At the r2SCAN level, an In atom (bonded to 6 O; 3.74 Å from the defect) at an O vacancy (charge +2; the missing O was bonded to 4 In; nearest metals In at 2.1 Å, In at 2.3 Å, In at 2.6 Å, In at 2.7 Å and In at 3.3 Å) in In2O3 in the amorphous state (remark: such values missed their lab check, which had only other elements; a learned potential made the glass) shows a quadrupole coupling C_Q of ¹¹⁵In of 174 MHz and a field-gradient asymmetry η of 0.73.
At the r2SCAN level, Fe_{Ga}-N_{i} in wurtzite GaN [P6_3mc] (global-minimum configuration found for each charge state) (remark: not checked against measurements) shows a lowest principal value of the elastic dipole (positive if it expands the crystal) (charge -1, Fermi level at the valence band top) of 9.5 eV, a middle principal value of the elastic dipole (positive if it expands the crystal) (charge -1, Fermi level at the valence band top) of 12.1 eV and a highest principal value of the elastic dipole (positive if it expands the crystal) (charge -1, Fermi level at the valence band top) of 15.0 eV.
At the HSE06 ΔSCF on r2SCAN+rVV10 geometries level, a C atom (in C4H12HfN2; bonded to 3 H and N; one of 4 alike) of the adsorbed product of the step O-H* + O-Hf(NMe2)3* → (O)2Hf(NMe2)2* + HNMe2 (earlier: Hf(NMe2)4 binds at O-H and loses NMe2 as HNMe2) on a-HfO2 with OH coverage of 6.7 nm⁻² (surface concentration Γ = 0.84 nm⁻²) (remark: its lab check passed, but had no case like this; one small patch, and a learned potential made the glass; the product may have lower forms) shows a core-level C 1s binding energy (from the vacuum level of the adsorbate-free surface, calibrated to one measured line) of 289.67 eV.
At the HSE06 ΔSCF on r2SCAN+rVV10 geometries level, a C atom (in C4H11HfO3; bonded to 3 H and C; one of 2 alike) of the adsorbed product of the step O-Hf(OEt)3* + H2O → O-Hf(OH)(OEt)2* + EtOH (earlier: Hf(OEt)4 monomer binds at O-H and loses OEt as EtOH) on silanol-terminated SiO2 (α-cristobalite, (101) face) with 4.9 single ≡Si–OH sites per nm² (surface concentration Γ = 0.61 nm⁻²) (remark: not checked against measurements; the product may have lower forms) shows a core-level C 1s binding-energy shift (relative to C bonded to 3 H and C in gaseous Hf(OEt)4) of -0.13 eV.